Calculations on PtPdNi2Si2 (space group P4mm) (-1.6% uniaxial strain along [001]) with PBEsol yield a V/N of 12 Å³/atom.
With PET-OMAD-S (machine-learned potential), we obtain for Hg3Zn5S5Se3 (space group P3m1) a V/N of 23 Å³/atom.
Calculations on RbK2NaBr4 (space group P2/m) with TM yield a V/N of 34 Å³/atom.
With r2SCAN, we obtain for Na2AgCl3 (space group Immm) (+2% biaxial strain in the (001) plane) a V/N of 22 Å³/atom.
With PBEsol, we obtain for Ba2LaTaO6 (space group R-3) (+1.6% uniaxial strain along [1-100]) a V/N of 16 Å³/atom.
With HSE06+D3(BJ), we obtain for Sn3TeSe8 (space group R-3m) a V/N of 25 Å³/atom.
With r2SCAN, we obtain for CsRb2Au3Bi2 (space group R-3m) a V/N of 36 Å³/atom.
With WC, we obtain for Ir2TiGa (space group Fm-3m) a V/N of 14 Å³/atom.
Calculations on GaSb (+1% biaxial strain in the (001) plane) with r2SCAN yield a V/N of 29 Å³/atom.
With PET-OMat-S (machine-learned potential), we obtain for La3Fe6SiGe2 (space group C2/m) a V/N of 19 Å³/atom.
With PBEsol, we obtain for Co3PtSi4 (space group R3) a V/N of 11 Å³/atom.
With r2SCAN, we obtain for NaRhTe2 (space group R-3m) a V/N of 25 Å³/atom.
Calculations on HfRuIrSi2 (space group I-4m2) with MACE-MPA-0 (machine-learned potential) yield a V/N of 16 Å³/atom.
With HSE06, we obtain for Sn4AsBr5 (space group C2/m) a V/N of 35 Å³/atom.
Calculations on Fe2Pt2Al (space group C2/m) with MACE-MPA-0 (machine-learned potential) yield a V/N of 14 Å³/atom.
With PBEsol, we obtain for ZnZrF6 (space group R-3) (+1.6% uniaxial strain along [0001]) a V/N of 16 Å³/atom.